BaCdP2O7 (P-1), electrons by r2SCAN + SOC => peak relaxation-time-normalized power factor at 300 K 3.3 ×10¹⁰ W/(m K² s), peak relaxation-time-normalized power factor at 600 K 9.2 ×10¹⁰ W/(m K² s), peak relaxation-time-normalized power factor at 900 K 16 ×10¹⁰ W/(m K² s)
Sr₄Hf₃O₁₀ (#139), n-type carriers by r2SCAN + SOC => peak relaxation-time-normalized power factor at 300 K 4.6 ×10¹⁰ W/(m K² s), peak relaxation-time-normalized power factor at 600 K 13 ×10¹⁰ W/(m K² s), peak relaxation-time-normalized power factor at 900 K 29 ×10¹⁰ W/(m K² s)
MgZnO₂ (#166), hole carriers by HSE06 + SOC => peak relaxation-time-normalized power factor at 300 K 38 ×10¹⁰ W/(m K² s), peak relaxation-time-normalized power factor at 600 K 110 ×10¹⁰ W/(m K² s), peak relaxation-time-normalized power factor at 900 K 150 ×10¹⁰ W/(m K² s)
InGaN2 (Pmc21), electrons by HSE06 + SOC => peak relaxation-time-normalized power factor at 300 K 1.5 ×10¹⁰ W/(m K² s), peak relaxation-time-normalized power factor at 600 K 4.1 ×10¹⁰ W/(m K² s), peak relaxation-time-normalized power factor at 900 K 7.3 ×10¹⁰ W/(m K² s)
NaSrAs (#189), n-type carriers by r2SCAN + SOC => maximum PF/τ at 300 K with a Seebeck coefficient of at least 100 μV/K in magnitude 1.5 ×10¹⁰ W/(m K² s), maximum PF/τ at 600 K with a Seebeck coefficient of at least 100 μV/K in magnitude 7.9 ×10¹⁰ W/(m K² s), maximum PF/τ at 900 K with a Seebeck coefficient of at least 100 μV/K in magnitude 23 ×10¹⁰ W/(m K² s)
LuTa3O9 (P21/m), electrons by r2SCAN + SOC => peak relaxation-time-normalized power factor at 300 K 10 ×10¹⁰ W/(m K² s), peak relaxation-time-normalized power factor at 600 K 19 ×10¹⁰ W/(m K² s), peak relaxation-time-normalized power factor at 900 K 24 ×10¹⁰ W/(m K² s)
Ca₃MgSe₄ (#123), n-type carriers by r2SCAN + SOC => peak relaxation-time-normalized power factor at 300 K 5.1 ×10¹⁰ W/(m K² s), peak relaxation-time-normalized power factor at 600 K 17 ×10¹⁰ W/(m K² s), peak relaxation-time-normalized power factor at 900 K 33 ×10¹⁰ W/(m K² s)
calcium metatantalate (#62), n-type carriers by r2SCAN + SOC => peak relaxation-time-normalized power factor at 300 K 8.8 ×10¹⁰ W/(m K² s), peak relaxation-time-normalized power factor at 600 K 25 ×10¹⁰ W/(m K² s), peak relaxation-time-normalized power factor at 900 K 38 ×10¹⁰ W/(m K² s)
SrSnF₆ (#225), n-type carriers by r2SCAN + SOC => peak relaxation-time-normalized power factor at 300 K 3.5 ×10¹⁰ W/(m K² s), peak relaxation-time-normalized power factor at 600 K 9.3 ×10¹⁰ W/(m K² s), peak relaxation-time-normalized power factor at 900 K 16 ×10¹⁰ W/(m K² s)
CaAg2PdF6 (C2/m), holes by HSE06 + SOC (remark: The holes are so heavy that they may hop rather than move in bands, which the calculation assumes) => peak relaxation-time-normalized power factor at 300 K 12 ×10¹⁰ W/(m K² s), peak relaxation-time-normalized power factor at 600 K 16 ×10¹⁰ W/(m K² s), peak relaxation-time-normalized power factor at 900 K 16 ×10¹⁰ W/(m K² s)
SrAlGeF (P4/nmm), holes by HSE06 + SOC => maximum PF/τ at 900 K with a Seebeck coefficient of at least 100 μV/K in magnitude 52 ×10¹⁰ W/(m K² s)
Cu₂HgGeSe₂S₂ (#5), n-type carriers by r2SCAN + SOC (remark: The undoped crystal's own electrons and holes change the coefficient by 10 μV/K or more up to 10¹⁸ per cm³ at 300 K, up to 10¹⁹ at 600 K and up to 10¹⁹ at 900 K, and the second set's often at heavier doping and lower temperature too. Those values hang on the gap, and on giving electrons and holes the same relaxation time. r2SCAN usually makes a gap too narrow. HSE06 gives these bands a gap of 0.74 eV) => peak relaxation-time-normalized power factor at 300 K 2.7 ×10¹⁰ W/(m K² s), peak relaxation-time-normalized power factor at 600 K 9.4 ×10¹⁰ W/(m K² s), peak relaxation-time-normalized power factor at 900 K 19 ×10¹⁰ W/(m K² s)
Sr₂AgCuSe₂F₂ (#115), n-type carriers by HSE06 + SOC => peak relaxation-time-normalized power factor at 300 K 2.2 ×10¹⁰ W/(m K² s), peak relaxation-time-normalized power factor at 600 K 5.9 ×10¹⁰ W/(m K² s), peak relaxation-time-normalized power factor at 900 K 10 ×10¹⁰ W/(m K² s)
Ag2InGaS4 (I-4), electrons by HSE06 + SOC => peak relaxation-time-normalized power factor at 300 K 1.7 ×10¹⁰ W/(m K² s), peak relaxation-time-normalized power factor at 600 K 4.6 ×10¹⁰ W/(m K² s), peak relaxation-time-normalized power factor at 900 K 8.3 ×10¹⁰ W/(m K² s)
magnesium indium selenide (#166), hole carriers by r2SCAN + SOC (remark: The undoped crystal's own electrons and holes change the coefficient by 10 μV/K or more up to 10¹⁹ per cm³ at 900 K, and the second set's often at heavier doping and lower temperature too. Those values, of which some even have their sign reversed, hang on the gap, and on giving electrons and holes the same relaxation time. r2SCAN usually makes a gap too narrow. HSE06 gives these bands a gap of 1.17 eV) => maximum PF/τ at 300 K with a Seebeck coefficient of at least 100 μV/K in magnitude 6.2 ×10¹⁰ W/(m K² s)
InSbS₃ (#62), n-type carriers by HSE06 + SOC => peak relaxation-time-normalized power factor at 300 K 6.3 ×10¹⁰ W/(m K² s), peak relaxation-time-normalized power factor at 600 K 15 ×10¹⁰ W/(m K² s), peak relaxation-time-normalized power factor at 900 K 25 ×10¹⁰ W/(m K² s)